Computed values

Be6SiC4 (P-4m2, tetragonal)
functional: diffusion Monte Carlo on cohesion (with LDA's fixed nodes, against r²SCAN)
correction by diffusion Monte Carlo to the cohesive energy: -0.26 eV per atom

SrY2S4 (C2/m, monoclinic)
functional: diffusion Monte Carlo on cohesion (with LDA's fixed nodes, against r²SCAN)
correction by diffusion Monte Carlo to the cohesive energy: 0.14 eV per atom

Be4SiC3 (I-4m2)
functional: diffusion Monte Carlo on cohesion (with LDA's fixed nodes, against r²SCAN)
correction by diffusion Monte Carlo to the cohesive energy: -0.20 eV per atom

NaBaB11C (Imm2, orthorhombic)
functional: diffusion Monte Carlo on cohesion (with LDA's fixed nodes, against r²SCAN+rVV10)
correction by diffusion Monte Carlo to the cohesive energy: -0.28 eV per atom

Cs3SiH3I2 (P3m1, trigonal)
functional: diffusion Monte Carlo on cohesion (with LDA's fixed nodes, against r²SCAN)
correction by diffusion Monte Carlo to the cohesive energy: 0.10 eV per atom

B6As (Cmcm, orthorhombic)
functional: diffusion Monte Carlo on cohesion (with LDA's fixed nodes, against r²SCAN)
correction by diffusion Monte Carlo to the cohesive energy: -0.12 eV per atom

Y2Zr2O2N2I3F (C2/m, monoclinic)
functional: diffusion Monte Carlo on cohesion (with LDA's fixed nodes, against r²SCAN+rVV10)
correction by diffusion Monte Carlo to the cohesive energy: -0.04 eV per atom

P4S5 (P212121, orthorhombic)
functional: diffusion Monte Carlo on cohesion (with LDA's fixed nodes, against r²SCAN+rVV10)
correction by diffusion Monte Carlo to the cohesive energy: -0.19 eV per atom

Sc2SeS2 (Fddd, orthorhombic)
functional: diffusion Monte Carlo on cohesion (with LDA's fixed nodes, against r²SCAN+rVV10)
correction by diffusion Monte Carlo to the cohesive energy: -0.27 eV per atom

TeO2 (Pbcn, orthorhombic)
functional: diffusion Monte Carlo on cohesion (with LDA's fixed nodes, against r²SCAN)
correction by diffusion Monte Carlo to the cohesive energy: -0.24 eV per atom

SbAs3Te6 (P21/m)
functional: diffusion Monte Carlo on cohesion (with LDA's fixed nodes, against r²SCAN+rVV10)
correction by diffusion Monte Carlo to the cohesive energy: -0.20 eV per atom

CsScO2 (I-42d, tetragonal)
functional: diffusion Monte Carlo on cohesion (with LDA's fixed nodes, against r²SCAN)
correction by diffusion Monte Carlo to the cohesive energy: -0.08 eV per atom

CaScAlSiO6 (P21/c)
functional: diffusion Monte Carlo on cohesion (with LDA's fixed nodes, against r²SCAN)
correction by diffusion Monte Carlo to the cohesive energy: -0.03 eV per atom

Cs2KMg3P3 (P4/nmm, tetragonal)
functional: diffusion Monte Carlo on cohesion (with LDA's fixed nodes, against r²SCAN+rVV10)
correction by diffusion Monte Carlo to the cohesive energy: -0.12 eV per atom

zinc-blende BAs
functional: diffusion Monte Carlo on cohesion (with LDA's fixed nodes, against r²SCAN+rVV10)
correction by diffusion Monte Carlo to the cohesive energy: -0.13 eV per atom

Mg4Se3S (R3m, rhombohedral)
functional: diffusion Monte Carlo on cohesion (with LDA's fixed nodes, against r²SCAN+rVV10)
correction by diffusion Monte Carlo to the cohesive energy: -0.14 eV per atom